Computed values

| compound | symmetry | system | experiment | functional | remark | result |
|---|---|---|---|---|---|---|
| Hf3 Se8 Ta2 Te2 | P3m1 | 0.5 GPa | - | PBEsol | - | density of states within about 0.4 eV of the Fermi energy 0.377 states/eV per atom |
| GeBi2Sb2I2 | R-3m | -2.4% biaxial strain in the (0001) plane | - | rev-vdW-DF2 | - | lattice strain perpendicular to the (0001) planes 1.957 % |
| O6 Pb2 Ti1 Zr1 | I4mm | - | PbZr0.5Ti0.5O3 (alloy): shear modulus = 30 GPa (ceramic, sample possibly porous) | PBE | - | shear modulus (VRH average) 22.97 GPa; polycrystalline Young's modulus (Hill) 59.18 GPa; c11 207.3 GPa; c12 54.04 GPa; c13 56.95 GPa |
| O2 Si1 | Pccn | - | - | PBEsol | doubtful | hole eff. mass (directional harmonic avg.) 2.297 mₑ |